Calculated properties

Calculations on VCu2 (space group P6/mmm) with r²SCAN yield a product of resistivity and electron mean free path in the ab plane of 36.73 10⁻¹⁶ Ω m² and a ρλ along the c-axis of 8.118 10⁻¹⁶ Ω m².
Calculations on CaLa2PtO (space group P4/mmm) with PBEsol yield a product of resistivity and electron mean free path in the ab plane of 13.10 10⁻¹⁶ Ω m², a ρλ along the c-axis of 10.56 10⁻¹⁶ Ω m², an isotropic Poisson ratio (VRH) of 0.336, a longitudinal sound velocity vl (polycrystalline) of 3.955 km s⁻¹, a shear sound speed (polycrystalline) of 1.968 km s⁻¹ and a Debye temperature from elastic constants of 234.2 K.
Calculations on SrIrPdGa2 (space group I-4m2) with PBEsol yield a product of resistivity and electron mean free path in the ab plane of 18.23 10⁻¹⁶ Ω m², a ρλ along the c-axis of 12.33 10⁻¹⁶ Ω m², an isotropic Poisson ratio (VRH) of 0.293, a longitudinal sound velocity vl (polycrystalline) of 4.044 km s⁻¹, a shear sound speed (polycrystalline) of 2.187 km s⁻¹ and a Debye temperature from elastic constants of 272.5 K.
With PBEsol, we obtain for MgTiTa (space group P4/nmm) a product of resistivity and electron mean free path in the ab plane of 10.94 10⁻¹⁶ Ω m², a ρλ along the c-axis of 16.32 10⁻¹⁶ Ω m², an isotropic Poisson ratio (VRH) of 0.265, a longitudinal sound velocity vl (polycrystalline) of 4.416 km s⁻¹, a shear sound speed (polycrystalline) of 2.497 km s⁻¹ and a Debye temperature from elastic constants of 310.6 K.